Calculations on Ir2Ni5Pt7Ag2 [I-42m, No. 121] with HSE03 (remark: doubtful) yield a density of states within about 0.4 eV of the Fermi level of 0.497 states/eV per atom and a largest spin moment on one atom of 1.135 μB.

With PBEsol+DMFT, we obtain for a neutral Cr(Nb) center in CrNbCN [R3m, No. 160] (28-atom cell) a largest lasting moment of a d shell in the paramagnet of 2.542 μB and a largest instantaneous moment of a d shell of 2.919 μB.